Simulation summary

Sn on one Ti site 4.2 Å below the TiN(100) surface / RPBE on rescaled rev-vdW-DF2 geometries (remark: the same calculation in rev-vdW-DF2 missed its lab check on pure metals) / substitutional energy of Sn at the Ti site (reference states: crystalline α-Sn and Ti) 6.80 eV
Pd in place of one Ti atom 4.5 Å below the Si-terminated C49-TiSi2(021) surface, axes a < c < b / r2SCAN+rVV10 on rescaled rev-vdW-DF2 geometries (remark: the same calculation in rev-vdW-DF2 missed its lab check on pure metals; the real surface would probably be partly covered by its own adatoms) / E_sub (Pd replacing Ti, solid Pd and Ti as references) 2.67 eV